First-principles data

The reaction MoF6 → MoF5* + F* at a full inhibitor layer of butylphosphonic acid (bound by BuPO3H2 → PC4H10O3* + ½ H2; 5.4 per nm²) on bare tungsten(110) (at a gas pressure of 10 Pa, in a 1.48 nm² simulation cell) was studied in transition-state theory on r2SCAN+rVV10 (remark: not checked against measurements; each molecule is taken to wait as the bound ion; from a constrained structure, not a true saddle; the adsorbed precursor is ionized, so this holds only at about one per cell; the inhibitors move aside, over an unknown barrier; the top may be a constrained point on the way into the layer; with estimated vibrations), where its base-10 logarithm of the Arrhenius A factor for reaction from the adsorbed precursor state in s⁻¹ at 400 °C equals 12.0 and its common logarithm of the forward reaction rate coefficient (per second, from the adsorbed state) at 400 °C equals 0.7.
Within transition-state theory on r2SCAN+rVV10, the reaction Ru(tmm)(CO)3 → Ru(tmm)(CO)2* + CO* (Ru(tmm)(CO)3 = tricarbonyl(trimethylenemethane)ruthenium) at a full inhibitor layer of hexafluoroacetylacetone (enol) (bound by Hhfac → C5HO2F6* + ½ H2; 2.7 per nm²) on bare Cu(111) (1.48 nm² cell, gas at 10 Pa) (remark: not checked against measurements; a higher saddle may lie on the way; from a constrained structure, not a true saddle; the inhibitors move aside, over an unknown barrier; with estimated vibrations) is found to have a base-10 logarithm of the Arrhenius A factor for reaction from the adsorbed precursor state in s⁻¹ at 250 °C of 12.6, a common logarithm of the forward reaction rate coefficient (per second, from the adsorbed state) at 250 °C of -6.1 and a log10 of the gross forward rate per site in s⁻¹ at 250 °C, not corrected for the reverse reaction of -16.0.
The reaction N-H* + Ru(EtCp)(NC4H4) → N-Ru(NC4H4)* + EtCpH (Ru(EtCp)(NC4H4) = (ethylcyclopentadienyl)(pyrrolyl)ruthenium) on a-Si3N4 surface bearing 4.3 NH2 groups and 4.3 NH groups per nm² (at a gas pressure of 10 Pa, in a 1.16 nm² simulation cell) was studied in transition-state theory on r2SCAN+rVV10 (remark: this method missed its lab check on sticking probabilities; its edge-sharing tetrahedra may be unusually reactive; one patch of a glass that a learned potential made; the slab has a lower form), where its base-10 logarithm of the Arrhenius A factor for reaction from the adsorbed precursor state in s⁻¹ at 250 °C equals 13.1 and its common logarithm of the forward reaction rate coefficient (per second, from the adsorbed state) at 250 °C equals -5.7.
Within transition-state theory on r2SCAN+rVV10, the reaction Hf(NMe2)4 → Hf(NMe2)3* + NMe2* (Hf(NMe2)4 = tetrakis(dimethylamido)hafnium) at a full inhibitor layer of butylphosphonic acid (bound by BuPO3H2 → PC4H10O3* + ½ H2; 5.4 per nm²), less one molecule per cell, on bare Co(0001) (1.47 nm² cell, gas at 10 Pa) (remark: not checked against measurements; a structure isn't fully relaxed; from a constrained structure, not a true saddle; the inhibitors move aside, over an unknown barrier; with estimated vibrations) is found to have a base-10 logarithm of the Arrhenius A factor for reaction from the adsorbed precursor state in s⁻¹ at 250 °C of 9.9 and a common logarithm of the forward reaction rate coefficient (per second, from the adsorbed state) at 250 °C of -37.6.